Calculated properties

BaSe3SrZn in Pnma, #62 by r2SCAN+rVV10 => elastic stiffness C44 22.0 GPa, elastic stiffness C55 29.5 GPa, elastic stiffness C66 26.0 GPa
C12H16BN6NaS3 in P-1, #2 by r2SCAN+rVV10 => elastic stiffness C24 0.3 GPa, elastic stiffness C25 0.3 GPa, elastic stiffness C26 -7.7 GPa, elastic stiffness C34 2.1 GPa, elastic stiffness C35 2.9 GPa, elastic stiffness C36 0.0 GPa